[DFT (r2SCAN)] amorphous InGaZnO4, In atom (with a share of the trapped electrons; neighbours O at 2.18, 2.24 and 2.40 Å; nearest metal Ga at 2.77 Å; 2.56 Å from the defect) at an O vacancy holding one H (charge -1; as H on metal; the missing O was bonded to 1 In, 1 Ga and 1 Zn; nearest metals Ga at 1.8 Å, Zn at 2.1 Å, In at 2.6 Å, Zn at 2.7 Å and Zn at 3.3 Å) (remark: a learned potential made the glass; it may ionize in a larger cell; metals trap two of the electrons, and in HSE06 such forms are almost never as stable as charge +1; includes a lasting rearrangement of the glass): gain of s electrons in the atom's sphere (relative to the same atom without the defect) = 0.25
[r²SCAN on r²SCAN+rVV10 geometries] O(2×1)/Mo(110) with threefold-hollow adsorption at θ_O = 0.5, N atom (in C8H24N4Ta; bonded to 2 C and Ta; one of 3 alike) of reacted Ta(NMe2)5 (split into C8H24N4Ta (on Mo and O) and C2H6N (on Mo)), at a coverage of 0.89/nm² (remark: other products may be lower; the hole is probably overscreened in this small cell): Bader charge of N (with the core hole, counting its charge) = -1.17 e, adsorbate's gain of Bader electrons with the core hole (which overstates the charge transfer) = 0.62
[RPBE + Boltzmann transport] Ni3Sb (Pmmn), with the a axis shorter than b (remark: the same calculation in r2SCAN missed its lab check): electron mean free path at 295 K, as ρλ over the phonon-limited resistivity (along a) = 6.60 nm, electron mean free path at 295 K, as ρλ over the phonon-limited resistivity (along b) = 6.23 nm, electron mean free path at 295 K, as ρλ over the phonon-limited resistivity (along c) = 6.42 nm, current-weighted electron mean free path at 295 K (along a) = 6.96 nm, current-weighted electron mean free path at 295 K (along b) = 6.73 nm, current-weighted electron mean free path at 295 K (along c) = 6.80 nm
[BEEF-vdW on rev-vdW-DF2 geometries] bare monoclinic ZrO2(-111), ordered monolayer of the carboxylic acid C5H10O2 (R-COOH → RCOO* + H*, R = butyl, H* on a surface anion) (remark: this kind of calculation missed its lab check): packing density with the lowest energy per molecule (out of 2.25 and 4.51) = 2.25 molecules/nm²
[ωB97M-V//r²SCAN+rVV10] bulk LaCl3 (P63/m), etch reaction LaCl3(s) + pyridine(g) → LaCl3(py)(g) (py = pyridine) (remark: only r2SCAN+rVV10 has a lab check's verdict): overall reaction energy per atom removed = 2.37 eV
[HSE06+rVV10 on r²SCAN+rVV10 geometries] W single atom + V_Se(top) in free-standing 1H-WSe2 monolayer (remark: not checked against measurements; from below, a trap on the path costs more to leave; assumes that the spin changes freely): barrier to pass through the sheet from where it lands (from above) = 4.00 eV, barrier to pass through the sheet from where it lands (from below) = 0.38 eV
[LAK + Boltzmann transport with a constant mean free path] β-PdZn (P4/mmm), r2SCAN-relaxed structure (remark: not checked against measurements): transverse orbital magnetoresistance Δρ/ρ (averaged over three axes, with field times mean free path at 100 T nm) = 0.69 %, transverse orbital magnetoresistance Δρ/ρ (averaged over three axes, with field times mean free path at 1000 T nm) = 20 %, longitudinal orbital magnetoresistance Δρ/ρ (averaged over three axes, with field times mean free path at 100 T nm) = 0.12 %, longitudinal orbital magnetoresistance Δρ/ρ (averaged over three axes, with field times mean free path at 1000 T nm) = 2.9 %
[rev-vdW-DF2] reaction Al(CH3)2Cl* → Al(CH3)Cl* + CH3* on Al-terminated θ-CuAl2(001) precovered with 15.7 Al per nm², slab area 1.46 × 10⁻¹⁴ cm² per cell: Al-C distance in the transition state (breaking bond) = 2.68 Å, magnitude of the transition state's imaginary frequency (rigid slab) = 80 cm-1, net Bader charge on the adsorbate in the transition state = -1.17 e, zero-point correction to the forward barrier = -0.02 eV
[r²SCAN+rVV10] Cl/Ge(001)-(2×1), Cl-covered everywhere but the reaction site, reaction SiH4(g) → SiH3* + H* (dissociative adsorption) at the two atoms of one dimer (bare Ge and bare Ge), slab model with a 2.56 nm² lateral cell (remark: not checked against measurements): reaction energy (from the separated reactants to the product) = -1.76 eV
[PBEsol on HSE06 geometries] m-hafnium oxide, hafnium-site manganese, charge 0, spin 3/2, about C1 symmetry, nucleus: Mn with 6 O at 1.84 to 2.16 Å, part of the defect and with the most spin (remark: transition-metal guests' couplings missed their lab check; the orbital term is left out, and may be large): isotropic ⁵⁵Mn hyperfine coupling a = -119 MHz, axial ⁵⁵Mn hyperfine coupling b (A∥ = a + 2b) = 5.97 MHz
[r²SCAN+rVV10] a 6-atom Mo cluster on α-cristobalite SiO2(101) with 4.9 F per nm², lowest form found, unreacted with the surface (remark: this method missed its lab check; rests on an intact structure that is metastable against reacting with the surface): binding energy per atom against isolated adatoms (positive if bound) = 2.75 eV, energy to detach one atom as an isolated adatom = 4.07 eV, energy per atom relative to the bulk metal = 3.03 eV, binding energy per atom against free atoms (positive if bound) = 2.96 eV, energy to split into adsorbed clusters of 4 and 2 atoms = 5.14 eV, energy to split into adsorbed clusters of 3 and 3 atoms = 6.52 eV
[ωB97M-V/SMD//B3LYP-D4] aqueous cleavage of the Si-O bond of Si(OH)3-OAl(OH)3⁻ (a cluster model of a silicate of Al) by HF with H3O⁺, with 3 extra water molecules treated explicitly, 1 mol L⁻¹ preassembled etchant, via an associative pathway (remark: this method missed its lab check; includes the metal's uptake of water; the metal may hold too few waters; forms with a further bridge, which can be much lower, were left out): Gibbs energy of the fourth intermediate relative to the separated reactants (adduct, 25 °C) = -20.7 kJ/mol, Gibbs energy of the fifth transition state relative to the separated reactants (Si-O breaks, 25 °C) = -13.9 kJ/mol, Gibbs energy of the product complex relative to the separated reactants (25 °C) = -24.8 kJ/mol
[DFT-PBEsol] tantalum carbide (TaC) (Fm-3m), randomly distributed Ti_Ta substitutional defects, 2.9 defects per 100 lattice sites, i.e. 6% of the Ta sublattice: density of states at the Fermi level = 0.30 states/(eV atom)
[r²SCAN molecular dynamics] Si(111) with singly terminated top-layer atoms (2.6 per nm² carrying F instead of H, any others keeping H), recoil ejection of SiF from the surface, single trajectory, recoil energy 7.678 eV, whole SiF group kicked along the outward surface normal, 3 Si–Si bonds to the surface, group's Si atom 1.62 Å below the topmost atom, 1.15 nm² cell, 0 K: kinetic energy of the SiF along the normal (at 10.3 fs) = 6.55 eV, kinetic energy of the SiF along the normal (at 20.8 fs) = 4.33 eV, kinetic energy of the SiF along the normal (at 34.3 fs) = 2.28 eV, kinetic energy of the SiF along the normal (at 52.3 fs) = 1.42 eV, kinetic energy of the SiF along the normal (at 74.8 fs) = 0.84 eV, kinetic energy of the SiF along the normal (at 107.8 fs) = 0.39 eV
[r²SCAN-D4//ωB97X-D3(BJ)] gaseous Mo(NtBu)Me2⁻, doublet, anion of: (tert-butylimido)dimethylmolybdenum (remark: a ground state's spin is unsure): electronic energy of the quartet relative to the doublet = -0.04 eV
[RPBE on r²SCAN+rVV10 geometries] (0001)-oriented wurtzite AlN between short-circuited titanium-terminated TiN(111) electrodes, monodomain ferroelectric 6 cation layers thick, rocksalt-structured TiN strained to be commensurate with it, sharp interfaces (remark: not checked against measurements; the film is so thin that its interfaces distort its middle; sensitive to spin): out-of-plane electric field in the film (negative if it opposes the polarization) = 2.1 MV/cm